Computed values

zinc-blende GaAs in F-43m, Os on Ga's site, charge 0, spin 1/2, about C3v symmetry, nucleus: As with 1 Os at 2.38 Å and 3 Ga at 2.46 to 2.49 Å, 2.38 Å from the atom with the most spin, mean of 3 alike by HSE06 (remark: sensitive to the k-mesh; rough, as it's sensitive to the k-mesh; the isotropic part lacks core polarization; in a test radical the isotropic part was over 25% off the all-electron value) → principal HFCC A(⁷⁵As), smallest in magnitude -12.9 MHz, principal HFCC A(⁷⁵As), intermediate in magnitude -16.2 MHz, largest-magnitude principal value of the ⁷⁵As hyperfine tensor -25.3 MHz